First-principles data

When the reaction Hf(MeCp)2Me2 → C14H19Hf* + H* (by C-H scission, on the surface's metal atoms; Hf(MeCp)2Me2 = dimethylbis(methylcyclopentadienyl)hafnium) on pristine TiN(100) (surface cell area 1.78 nm²) is calculated with optB88-vdW//r2SCAN+rVV10 (remark: r2SCAN+rVV10 missed its lab check on barriers), the activation barrier (from the adsorbed state) is 1.54 eV and the transition-state energy (relative to the separated reactants) is 0.33 eV. We ran rev-vdW-DF2//r2SCAN+rVV10 on the reaction CH3O3S* → CH3O2S* + O* at a full inhibitor layer of methanesulfonic acid (bound by MeSO3H → CH3SO3* + ½ H2; 5.9 per nm²) on clean Mo(110) (surface cell area 1.54 nm²) (remark: r2SCAN+rVV10 missed its lab check on layers' densities and losses) and found that its activation barrier is 1.11 eV. When the reaction Si-H* + GeCl4 → Si-Cl* + GeHCl3 on H-terminated Si0.5Ge0.5(100)-(2×1) (one H per dimer atom) (surface cell area 1.22 nm²) is calculated with HSE06-D3(BJ)//r2SCAN+rVV10 (remark: r2SCAN+rVV10 missed its lab check on barriers; one random arrangement of the alloy), the activation barrier (from the adsorbed state) is 1.33 eV and the transition-state energy (relative to the separated reactants) is 0.81 eV. We ran r2SCAN+rVV10 on the reaction Ru(EtCp)2 → C14H17Ru* + H* (by C-H scission; Ru(EtCp)2 = bis(ethylcyclopentadienyl)ruthenium) at a full inhibitor layer of (dimethylamino)trimethylsilane (bound by SiMe3(NMe2) → SiC5H14N* + ½ H2; 2.0 per nm²), less one molecule per cell, on clean Cu(100) (surface cell area 1.01 nm²) (remark: not checked against measurements; crowded by its periodic images) and found that its activation barrier (from the adsorbed state) is 1.14 eV.